Calculated properties

* ilmenite-type manganese metastannate, under biaxial strain of -1.5% in the (0001) plane: DFT (r2SCAN) strain component in the direction normal to (0001) 1.562 %